Simulation summary

Calculations on the reaction [C4H9S]* + HfCl4 → Cl* + [C4H9S]HfCl3 at a full inhibitor layer of butanethiol (bound by BuSH → C4H9S* + H*; 0.7 per nm²) on SiO2 (amorphous, dried, strained exposed Si, 1.4 free OH/nm²) (in-plane cell area 1.45 nm²) with r²SCAN+rVV10 (remark: not checked against measurements; one patch of a glass that a learned potential made; the slab has a lower form) yield a ΔE‡ relative to the separated reactants of 0.55 eV, an Ea from the adsorbed state of 1.60 eV, a reaction energy to the adsorbed products, relative to the separated reactants of -0.16 eV and a net reaction energy with reactants and products at infinite separation of 0.67 eV.
Calculations on the reaction C6H15O3Si* + H2 → Si(nPr)(OMe)3 + H* at a full inhibitor layer of trimethoxy(propyl)silane (bound by Si(nPr)(OMe)3 → SiC6H15O3* + ½ H2; 1.9 per nm²) on bare Ru(0001) surface (in-plane cell area 1.57 nm²) with r²SCAN+rVV10 (remark: this method missed its lab check on layers' densities and losses; a barrierless path may exist; a higher saddle may lie on the way; the reference surface relaxed to a lower form) yield a ΔE‡ relative to the separated reactants of -0.39 eV and a maximum activation energy from any minimum along the reaction path of 0.66 eV.
Calculations on the reaction P-O + HCl → P-Cl + H-O of one molecule with one P-O bond in phosphosilicate glass with one P to eight Si (modelled as Si32P4O74) (mean over 3 typical bonds) with PBE0-D3(BJ) on r²SCAN+rVV10 geometries (remark: barely checked against measurements; the glass is a bond-switching model; probably about 0.2 eV too low, to judge by coupled cluster on molecules; at some sites a higher saddle may lie on the way) yield an ETS (vs. free gas + empty glass) of 2.27 eV and an E_act with respect to the molecule's most favorable state next to the bond of 2.71 eV.
Calculations on the reaction Mo(CO)6 → Mo(CO)5* + CO at a full inhibitor layer of CF3COOH (bound by CF3COOH + NH2* → C2O2F3* + NH3; 3.4 per nm²), less one molecule per cell, on non-crystalline Si3N4 with 4.3 surface NH2 and 4.3 surface NH per square nanometer (in-plane cell area 1.16 nm²) with optB88-vdW//r²SCAN+rVV10 (remark: not checked against measurements; its edge-sharing tetrahedra may be unusually reactive; one patch of a glass that a learned potential made; the slab has a lower form) yield a ΔE‡ relative to the separated reactants of 0.56 eV, an Ea from the adsorbed state of 1.40 eV, an ETS(inhibited) − ETS(uninhibited), each at its best site of 0.13 eV, a reaction energy to the adsorbed products, relative to the separated reactants of -0.09 eV and a net reaction energy with reactants and products at infinite separation of 0.10 eV.
With optB88-vdW//r²SCAN+rVV10, we obtain for the reaction O-H* + MoCl5 → O-MoCl4* + HCl at a full inhibitor layer of phenol (bound by phenol + OH* → C6H5O* + H2O; 3.6 per nm²), less one molecule per cell, on amorphous Al2O3 with 7.2×10¹⁴ OH/cm² (in-plane cell area 1.11 nm²) (remark: not checked against measurements; one patch of a glass that a learned potential made; the slab has a lower form) a ΔE‡ relative to the separated reactants of -0.46 eV, an Ea from the adsorbed state of 0.96 eV, an ETS(inhibited) − ETS(uninhibited), each at its best site of 0.76 eV, a reaction energy to the adsorbed products, relative to the separated reactants of -1.00 eV and a net reaction energy with reactants and products at infinite separation of -0.80 eV.
Calculations on the reaction MoOF4 → MoF4* + O* at a full inhibitor layer of butanethiol (bound by BuSH → C4H9* + S* + ½ H2; 2.7 per nm²) on bare W(110) (1.48 nm² cell) with optB88-vdW//r²SCAN+rVV10 (remark: not checked against measurements; an unconfirmed saddle; the inhibitors move aside, over an unknown barrier) yield a ΔE‡ relative to the separated reactants of -1.95 eV, an Ea from the adsorbed state of 0.67 eV and an ETS(inhibited) − ETS(uninhibited), each at its best site of 1.69 eV.
With r²SCAN+rVV10, we obtain for the reaction O-H* + Hf(NMe2)4 → O-Hf(NMe2)3* + HNMe2 (Hf(NMe2)4 = tetrakis(dimethylamido)hafnium) at a full inhibitor layer of butylphosphonic acid (bound by BuPO3H2 + OH* → PC4H10O3* + H2O; 5.6 per nm²), less one molecule per cell, on Cu2O(100) with 5.6 bridging OH per nm² (a model of copper's native oxide) (1.43 nm² cell) (remark: not checked against measurements; a surface atom is drawn up, over an unknown barrier; from a constrained structure, not a true saddle; the reference layer relaxed to a lower form) a ΔE‡ relative to the separated reactants of 5.88 eV and an Ea from the adsorbed state of 6.60 eV.
Calculations on the reaction Mo(NtBu)2(NMe2)2 → Mo(NtBu)(NMe2)2* + NtBu* (Mo(NtBu)2(NMe2)2 = bis(tert-butylimido)bis(dimethylamido)molybdenum) at a full inhibitor layer of pyridine (bound by pyridine → C5H4N* + ½ H2; 4.6 per nm²), less one molecule per cell, on bare Mo(110) surface (in-plane cell area 1.54 nm²) with optB88-vdW//r²SCAN+rVV10 (remark: not checked against measurements; from a constrained structure, not a true saddle; its electronic state is in doubt; the inhibitors move aside, over an unknown barrier) yield a ΔE‡ relative to the separated reactants of 3.95 eV, an Ea from the adsorbed state of 5.10 eV and an ETS(inhibited) − ETS(uninhibited), each at its best site of 8.17 eV.
With optB88-vdW//r²SCAN+rVV10, we obtain for the reaction O-H* + Mo(NtBu)2(NMe2)2 → O-Mo(NtBu)2(NMe2)* + HNMe2 (Mo(NtBu)2(NMe2)2 = bis(tert-butylimido)bis(dimethylamido)molybdenum) on hydroxylated m-ZrO2(-111) slab carrying 4.5 bridging OH per nm² (in-plane cell area 1.33 nm²) (remark: r2SCAN+rVV10 missed its lab check on barriers; a lower path may exist) a ΔE‡ relative to the separated reactants of -1.55 eV.
With rev-vdW-DF2//r²SCAN+rVV10, we obtain for the reaction HfCl4 → HfCl3* + Cl* at a full inhibitor layer of trimethoxy(propyl)silane (bound by Si(nPr)(OMe)3 → SiC5H13O2* + CH3O*; 1.3 per nm²) on clean (001) surface of C54-TiSi2 (in-plane cell area 1.57 nm²) (remark: not checked against measurements; from a constrained structure, not a true saddle; the inhibitors move aside, over an unknown barrier; the slab has a lower form) a ΔE‡ relative to the separated reactants of -2.48 eV and an ETS(inhibited) − ETS(uninhibited), each at its best site of 0.74 eV.
Calculations on the reaction Hf(OiPr)4 → Hf(OiPr)3* + OiPr* (Hf(OiPr)4 = tetraisopropoxohafnium) at a full inhibitor layer of butanethiol (bound by BuSH → C4H9S* + ½ H2; 6.1 per nm²) on bare Cu(111) surface (in-plane cell area 1.48 nm²) with r²SCAN+rVV10 (remark: not checked against measurements; a structure isn't fully relaxed; a surface atom is drawn up, over an unknown barrier; from a constrained structure, not a true saddle; its electronic state is in doubt) yield a ΔE‡ relative to the separated reactants of 3.94 eV, an Ea from the adsorbed state of 4.63 eV and an ETS(inhibited) − ETS(uninhibited), each at its best site of 5.39 eV.
Calculations on the reaction [C2H3O2]* + Hf(OtBu)4 → OtBu* + [C2H3O2]Hf(OtBu)3* (Hf(OtBu)4 = tetrakis(tert-butoxo)hafnium) at a full inhibitor layer of acetic acid (bound by AcOH + OH* → C2H3O2* + H2O; 6.7 per nm²) on amorphous HfO2 with 6.7×10¹⁴ OH/cm² (in-plane cell area 1.19 nm²) with ωB97M-V//r²SCAN+rVV10 (remark: not checked against measurements; from a constrained structure, not a true saddle; one patch of a glass that a learned potential made; other bonds change too) yield a ΔE‡ relative to the separated reactants of 0.62 eV.
Calculations on the reaction Si-H + H2S → Si-SH + H2 of one molecule with one Si-H bond in amorphous hydrogenated silicon carbonitride (a-SiCN:H) containing 39 at.% hydrogen (Si36N22C28H54 model) (one site selected for low TS energy, d(Si–H) = 1.49 Å, attacked Si with 1 H, 2 N and 1 C neighbors, leaving H with 1 Si) with PBE0-D3(BJ) on r²SCAN+rVV10 geometries (remark: barely checked against measurements; the glass is a bond-switching model; other bonds change too; probably about 0.2 eV too low, to judge by coupled cluster on molecules) yield an ETS (vs. free gas + empty glass) of 1.35 eV and an E_act with respect to the molecule's most favorable state next to the bond of 1.89 eV.
With r²SCAN+rVV10, we obtain for the reaction O-[C6H11]* + MoCl5 → O-MoCl4* + [C6H11]Cl at a full inhibitor layer of 3-hexyne (bound by hexyne + H* → C6H11*; 2.7 per nm²), less one molecule per cell, on amorphous MoO3 with 4.1 OH per nm² (a model of molybdenum's native oxide) (1.46 nm² cell) (remark: not checked against measurements; from a constrained structure, not a true saddle; one patch of a glass that a learned potential made) a ΔE‡ relative to the separated reactants of 1.19 eV and an Ea from the adsorbed state of 2.10 eV.
With PBE0-D3(BJ) on r²SCAN+rVV10 geometries, we obtain for the reaction Si-O + H2O → Si-OH + H-O of one molecule with one Si-O bond in Si27C18O45H54 supercell representing low-k OSG (SiCOH) with 2 terminal methyls per 3 Si (a single typical 1.63 Å bond between the attacked Si (bound to 3 O, 1 C) and the leaving O (bound to 2 Si, bond angle 145°)) (remark: barely checked against measurements; the glass is a bond-switching model; probably about 0.2 eV too low, to judge by coupled cluster on molecules) an ETS (vs. free gas + empty glass) of 1.47 eV and an E_act with respect to the molecule's most favorable state next to the bond of 1.87 eV.
With r²SCAN on r²SCAN+rVV10 geometries, we obtain for the reaction Si-N + HF → Si-F + H-N of one molecule with one Si-N bond in amorphous Si4O5N2 (at one 1.62 Å bond picked for a low transition state, with the attacked Si bonded to 4 N, and the leaving N to 2 Si at an angle of 142° to the bond) (remark: barely checked against measurements; a learned potential made the glass; probably about 0.2 eV too low, to judge by coupled cluster on molecules; the attacked bond doesn't fully break) an ETS (vs. free gas + empty glass) of -0.18 eV and an E_act with respect to the molecule's most favorable state next to the bond of 0.24 eV.
With optB88-vdW//r²SCAN+rVV10, we obtain for the reaction [C4H7O]* + Hf(NMe2)4 → NMe2* + [C4H7O]Hf(NMe2)3* (Hf(NMe2)4 = tetrakis(dimethylamido)hafnium) at a full inhibitor layer of butanal (bound by butanal → C4H7O* + ½ H2; 5.6 per nm²) on bare TiN(100) (1.78 nm² cell) (remark: not checked against measurements; from a constrained structure, not a true saddle) a ΔE‡ relative to the separated reactants of 2.88 eV and an Ea from the adsorbed state of 3.84 eV.
With rev-vdW-DF2//r²SCAN+rVV10, we obtain for the reaction Hf(NMe2)4 → C8H23HfN4* + H* (by C-H scission; Hf(NMe2)4 = tetrakis(dimethylamido)hafnium) at a full inhibitor layer of acetic acid (bound by AcOH + OH* → C2H3O2* + H2O; 3.8 per nm²) on model Ru native oxide: disordered RuO2 overlayer on Ru(0001), 3.8 OH per nm² (in-plane cell area 1.57 nm²) (remark: not checked against measurements; its electronic state is in doubt; one patch of a glass that a learned potential made) a ΔE‡ relative to the separated reactants of 0.26 eV, an Ea from the adsorbed state of 1.26 eV and an ETS(inhibited) − ETS(uninhibited), each at its best site of 1.82 eV.
Calculations on the reaction Ge-O + H2O → Ge-OH + H-O of one molecule with one Ge-O bond in amorphous GeO2 network (for one representative 1.75 Å Ge–O bond, attacked Ge coordinated by 4 O, leaving O by 2 Ge, Ge–O–Ge angle 132°) with r²SCAN on r²SCAN+rVV10 geometries (remark: barely checked against measurements; a learned potential made the glass; probably about 0.2 eV too low, to judge by coupled cluster on molecules; the attacked bond doesn't fully break) yield an ETS (vs. free gas + empty glass) of 0.85 eV.